Formula; Symmetry; System; Theory; Remark; Result
gas-phase protolysis Pt(MeCp)(CH3)3 + CH3C(O)OH → Pt(CH3C(O)O)(CH3)3 + MeCpH; -; MeCpH: 1-methylcyclopentadiene; ωB97M-V//ωB97X-D3(BJ); -; "κ_Eckart (highest TS, 100 °C) 4.5; κ_Eckart (highest TS, 200 °C) 2.5; κ_Eckart (highest TS, 300 °C) 1.9; κ_Eckart (highest TS, 400 °C) 1.6"
alpha-Al2O3; R-3c; substitutional rhodium on the aluminum site (RhAl), charge -2, spin 1, about C3 symmetry, nucleus: Rh with 6 O at 2.13 to 2.27 Å, part of the defect and with the most spin; HSE06; "transition-metal guests' couplings missed their lab check; the orbital term is left out, and may be large"; "smallest-magnitude eigenvalue of the ¹⁰³Rh hyperfine tensor A 66.5 MHz; middle-magnitude eigenvalue of the ¹⁰³Rh hyperfine tensor A 66.5 MHz; largest-magnitude principal value of the ¹⁰³Rh hyperfine tensor 71.0 MHz; core-polarization part of the isotropic ¹⁰³Rh hyperfine coupling 16.0 MHz"
antipolar orthorhombic (Pbca) ZrO2 with Ce on 12.5% of the cation sites; -; clamped to the polar phase's (111) plane at +2% biaxial strain, in its own lowest orientation, one quasi-random Zr28Ce4O64 cell; HSE06 on r2SCAN+rVV10 geometries; not checked against measurements; "HOMO offset relative to the polar Pca2_1 film, with levels aligned at the anions -0.04 eV; conduction band minimum relative to that of the polar Pca21 film (aligned at the anions) 0.01 eV"
iPrOH adsorbed on fluorinated monoclinic ZrO2(-111), with 18.0 F per nm²; -; molecular adsorption, coverage 0.75 nm⁻²; r2SCAN+rVV10; "the surface is metastable, as it has a lower form; a bond of the surface opens"; "q_ads (Bader, net) 0.11 e; ΔE_vac on adsorption -0.68 eV"
amorphous In-Ga oxide (In:Ga = 1:2); -; "O atom (bonded to 2 In and 1 Ga; 3.18 Å from the defect) at interstitial H (charge +1; as a hydroxyl; nearest metals Ga at 2.4 Å, Ga at 2.5 Å, In at 2.6 Å, Ga at 2.9 Å and In at 3.3 Å)"; r2SCAN; "such values missed their lab check; a learned potential made the glass; includes a lasting rearrangement of the glass"; "¹⁷O quadrupole coupling constant (C_Q) 5.69 MHz; η (EFG) 0.15"
wurtzite AlN; P63mc; Zn on Al's site next to a vacancy of Al, net spin 2 μB at charge 0 and 3 μB at charge -1; HSE06; "the spin is unsure; may be a broken-symmetry spin state; such values missed their lab check"; "free-to-bound emission linewidth at 0 K (electron capture in charge state 0) 0.42 eV; spectral width of the emission at T = 0 K (h⁺ capture, initial q = -1) 0.48 eV"
amorphous In-Ga-Zn oxide (In:Ga:Zn = 2:1:3); -; In atom (bonded to 6 O at 2.09 to 2.52 Å), defect-free, quenched sample 3; HSE06 on r2SCAN geometries; "such values missed their lab check, which had only other elements; a learned potential made the glass"; QCC C_Q for In-115 221 MHz
initially unpassivated aluminum (100) surface with nitrogen adsorbed to an areal density of 6.3 atoms/nm²; -; surface unit cell of 1.27 nm²; r2SCAN+rVV10; "a rebuilt layer, which a real surface needn't reach; from a provisional projection"; "mean N-Al ICOHP for added nitrogen bonded to 3 Al -6.56 eV; mean ICOBI per N–Al bond, added N with 3 Al neighbours 0.80"